Simulation summary

## cubic VFe4Au (space group F-43m, cubic), Hf_{V}, 1 in 4
DFT (PBEsol) results
remark: doubtful
lattice parameter along the a axis: 6.658 Å
doped-site bond distance d_avg, averaged over the 16 nearest neighbours: 2.821 Å
change in cell volume per atom: 1.709 %

## trigonal InGaNAs (space group P3m1, trigonal), Pb_{In}, 1 in 9
DFT (r2SCAN) results
lattice parameter along the a axis: 3.782 Å
length of lattice vector c: 6.232 Å
doped-site bond distance d_avg, averaged over the 3 nearest neighbours: 2.499 Å
change in cell volume per atom: 1.837 %

## orthorhombic Mo2Ir5Pt (space group Amm2, orthorhombic), W_{Mo} (site 2 of 2), 1 in 8
DFT (r2SCAN) results
lattice parameter along the a axis: 4.408 Å
lattice parameter b: 5.528 Å
length of lattice vector c: 9.537 Å
doped-site bond distance d_avg, averaged over the 12 nearest neighbours: 2.737 Å
change in cell volume per atom: 0.072 %

## B-type Sc2O3 (space group C2/m), Y substituting for Sc (site 2 of 3), 1 in 18
DFT (r2SCAN) results
lattice parameter along the a axis: 13.28 Å
lattice parameter b: 3.210 Å
length of lattice vector c: 8.043 Å
doped-site bond distance d_avg, averaged over the 6 nearest neighbours: 2.255 Å
change in cell volume per atom: 1.426 %

## α-As2Te3 (space group C2/m, monoclinic), Be_{As} (6-fold site), 5% Be
r2SCAN+rVV10 results
lattice parameter along the a axis: 14.60 Å
lattice parameter b: 4.003 Å
length of lattice vector c: 9.985 Å
doped-site bond distance d_avg, averaged over the 6 nearest neighbours: 2.833 Å
change in cell volume per atom: -0.276 %

## monoclinic ordered Cd0.5Hg0.25Zn0.25Te (space group Pm, monoclinic), Cu_{Hg}, 1 in 4
DFT (r2SCAN) results
lattice parameter along the a axis: 7.426 Å
lattice parameter b: 4.489 Å
length of lattice vector c: 7.860 Å
doped-site bond distance d_avg, averaged over the 4 nearest neighbours: 2.589 Å
change in cell volume per atom: -2.328 %

## rhombohedral YInSe3 (space group R-3, rhombohedral)
DFT (r2SCAN) results
lattice parameter along the a axis: 7.060 Å
length of lattice vector c: 18.96 Å

## cubic MgYScAl (space group F-43m, cubic)
DFT (r2SCAN) results
lattice parameter along the a axis: 7.149 Å